Computed values

formula; case; functional; remark; NQCC C_Q for ¹⁷O [MHz]; asymmetry η_Q of the quadrupole coupling tensor
amorphous InGaZnO4; "O atom (bonded to 4 Zn; 2.61 Å from the defect) at interstitial H (charge -1; as H on metal; nearest metals Zn at 1.7 Å, Ga at 1.8 Å, Zn at 2.7 Å, Ga at 2.9 Å and Zn at 3.0 Å)"; r2SCAN; "such values missed their lab check; a learned potential made the glass; usually not the lowest form at this charge"; 2.16; 0.67